According to DD-PBE0 on HSE06 geometries, the oxygen-oxygen pair (O(i)–O(N)) in β-silicon nitride (space group No. 176) (charge 0, spin 1/2, on the N site with 3 Si at a mean 1.73 Å, about Cs symmetry, nucleus: Si with 4 N at 1.71 to 1.77 Å, 2.92 Å from the atom with the most spin, mean of 2 alike) has an atomic spin population (Voronoi partitioning) of 0.001 electrons.

According to r²SCAN, CoSi2 (fluorite, C1), Σ11 (113)[1-10] symmetric tilt GB, P on Co site (one solute per 0.94 nm² of GB, occupying the most loosely packed Co site) (remark: not checked against measurements; the solute relaxes over 1 Å off that site) has a segregation energy from substitutional solution in the CoSi2 bulk (negative when the solute is bound) of 0.38 eV.

At the optB88-vdW//r²SCAN+rVV10 level, the reaction MoCl5 → MoCl4* + Cl* at a full inhibitor layer of methanethiol (bound by MeSH → CH3S* + ½ H2; 7.8 per nm²), less one molecule per cell, on clean molybdenum (110) surface (in-plane cell area 1.54 nm²) (remark: not checked against measurements; from a constrained structure, not a true saddle; the adsorbed precursor is ionized, so this holds only at about one per cell; the inhibitors move aside, over an unknown barrier) shows an energy barrier with respect to the adsorbed state of 1.22 eV.

At the LDA on r²SCAN+rVV10 geometries level, a capacitor at V = 0 (film: wurtzite GaN (0001), both electrodes: RuO2 (101) with O termination) (single-domain film, 8 cation layers, strained rutile RuO2 contacts lattice-matched to the film) (remark: the same calculation in HSE06 missed its lab check; the electrode is strained by up to 5.2%; an electrode reconstructed; an interface reacted; in GaN, electron barriers came out too high and hole barriers too low) shows an n-type Schottky barrier with polarisation pointing away from the interface of 1.39 eV, a Schottky barrier for electrons ΦBn (P toward the contact) of 0.67 eV, a p-type Schottky barrier with polarisation pointing away from the interface of 0.61 eV and a hole SBH at the interface on the head side of the polarization vector of 1.33 eV.

At the HSEsol level, magnesium on the aluminum site in theta-aluminum oxide (energetically preferred configuration in each charge state) (remark: not checked against measurements) shows a defect relaxation volume in charge state -1 at EF = E_VBM of 5.1 Å^3, a relaxation volume in charge state -1 with the Fermi level at the conduction band minimum of -2.1 Å^3, a slope of defect formation energy vs. (001) biaxial tensile strain, charge state -1, Fermi level at VBM of -108 meV/% and a dE_f/dε (uniaxial stress ∥ [100], tensile ε > 0, q = -1, EF = E_VBM) of -18 meV/%.

According to ωB97M-V//r²SCAN+rVV10, Si2Cl6 adsorbed on Si(100)-(2×1), with one H on each dimer atom (coverage 0.85 per nm², intact) (remark: not checked against measurements) has an electronic adsorption energy ΔE_ads, exothermic negative of -0.64 eV.

According to r²SCAN, an O atom (neighbours Ga at 1.81 Å (which has 4 O), Zn at 2.11 Å (4 O), In at 2.24 Å (4 O), In at 2.49 Å (5 O); 2.14 Å from the defect) at an O vacancy (charge +2; the missing O was bonded to 2 In and 1 Ga; nearest metals In at 2.2 Å, Ga at 2.3 Å, In at 2.4 Å, In at 3.3 Å and Ga at 3.6 Å) in low-density non-crystalline InGaZnO4 (mass density 5.53 g/cm³) (remark: not checked against measurements; a learned potential made the glass; without the cell's charged background, about 0.2 eV higher per unit of positive charge; with the core hole its sign may differ) has a ΔEB(O 1s, initial state) with respect to the pristine-film O average of 1.22 eV and a ΔEB(O 1s, initial state) with respect to the same site in the defect-free cell of 1.22 eV.

At the DLPNO-CCSD(T)/CBS//B3LYP-D4 plus ωB97M-V/SMD solvation level, the breaking of the Si-Ge bond in a cluster model of SiGe, SiH3-GeH3, on reaction with F⁻ in the aqueous phase (plus 3 explicit H2O, etchant conc. 1 M, proceeding associatively) (remark: this method missed its lab check; no saddle was found, so a constrained structure stands in for it; in ωB97M-V/SMD it lies below a neighboring minimum, so is no barrier from that side) shows a ΔG‡(TS2) with respect to the separated reactants for Si–Ge bond scission at 25 °C of 59.7 kJ mol⁻¹.